Computed values

At the r2SCAN+rVV10 level, Na2H [Ibam, no. 72] shows a contrast of the reflectance between polarisations at 1550 nm of 64 points.
At the r2SCAN+rVV10 level, KB4N4 [R3m, no. 160] shows a contrast of the reflectance between polarisations at 1550 nm of 88 points.
At the r2SCAN+rVV10 level, Li2H [Pbcn, no. 60] shows a contrast of the reflectance between polarisations at 1550 nm of 36 points.